First-principles data

When Y8WSi7O28 (space group Cm) is calculated with r2SCAN0, the density is 4.42 g/cm³ and the energy above competing phases is 52 meV/atom. When the (100) face of fcc nickel (nonmagnetic calculation) is calculated with DFT (r2SCAN), the surface energy is 2.61 J/m2. Experiment gives Ni (Fm-3m) a mean surface energy of 1.81 J/m² (solid-vapor, at the melting point). When orthorhombic FeBaF<sub>4</sub> (space group Cmc2<sub>1</sub>) is calculated with DFT (r2SCAN), the magnetic moment is 0.00 μB/atom. When orthorhombic Al<sub>2</sub>InN<sub>3</sub> (space group Cmc2<sub>1</sub>) is calculated with hybrid DFT (HSE06), the calculated least direct gap is 3.51 eV and the calculated band gap with spin-orbit coupling is 3.51 eV.